Calculated properties

Formula	Theory	d_reactant(La-Br), leaving ligand [Å]	Total Mayer-Wiberg bond order to the leaving ligand	Reciprocal of the compliance constant of the bond that breaks [N/m]	net Bader charge on the leaving group in the reactant [e]	ΔE_elec for dissociation into unrelaxed fragments [kJ/mol]
the gas-phase reaction LaBr3 → LaBr2 + Br	PBE0-D3(BJ)	2.726	1.05	140	-0.68	465